Calculated properties

- Li4Ta3NbO12 (space group R3): DFT (r2SCAN) single-axis rms displacement u_rms (Li, 298 K) 0.120 Å, single-axis rms displacement u_rms (Ta, 298 K) 0.057 Å, single-axis rms displacement u_rms (Nb, 298 K) 0.059 Å, single-axis rms displacement u_rms (O, 298 K) 0.077 Å
- NiCs2O2 (space group I4/mmm): r²SCAN+U+rVV10 single-axis rms displacement u_rms (Cs, 298 K) 0.145 Å, single-axis rms displacement u_rms (Ni, 298 K) 0.136 Å, single-axis rms displacement u_rms (O, 298 K) 0.162 Å
- Ge3SiO8 (space group P3_221): DFT (r2SCAN) single-axis rms displacement u_rms (Ge, 298 K) 0.082 Å, single-axis rms displacement u_rms (Si, 298 K) 0.081 Å, single-axis rms displacement u_rms (O, 298 K) 0.109 Å
- Ba2YC2O6F3 (space group Pbcn): DFT (r2SCAN) single-axis rms displacement u_rms (Ba, 298 K) 0.090 Å, single-axis rms displacement u_rms (Y, 298 K) 0.079 Å, single-axis rms displacement u_rms (C, 298 K) 0.088 Å, single-axis rms displacement u_rms (O, 298 K) 0.109 Å, single-axis rms displacement u_rms (F, 298 K) 0.109 Å